| Formula | System | Theory | Result |
|---|---|---|---|
| H-terminated Si(100)-(2×1) (one H per dimer atom) | etch step H2O2(g) → H2O (near the surface, with no covalent bond to it) + O (on a further Si and its neighbour Si), with the surface's Si-Si parted (the first reaction of H2O2 near the Si-Si dimer bond of (*Si)2(*SiH)SiH; biaxially strained by +2%), cell area 1.23 nm² | r2SCAN+rVV10 | ΔZPE‡ (relative to the adsorbed state) -0.05 eV; vibrational zero-point correction to the saddle-point energy relative to the infinitely separated reactants -0.02 eV; ZPE correction to E_ads (before reaction) 0.02 eV; vibrational zero-point correction to the product energy with respect to the infinitely separated reactants 0.05 eV |
| hydroxylated α-cristobalite SiO2(101) with 4.9 single silanols per nm² | reaction O-H* + SiMe3Cl + pyridine → O-SiMe3* + pyridine·HCl (first ligand exchange), 1.63 nm² supercell | r2SCAN+rVV10 | ΔZPE‡ (transition state minus adsorbed state) 0.00 eV; ZPE contribution to the saddle-point energy relative to the separated reactants 0.01 eV; zero-point correction to the co-adsorption energy of both molecules before reaction 0.01 eV; ZPE(separated products) − ZPE(separated reactants) -0.09 eV |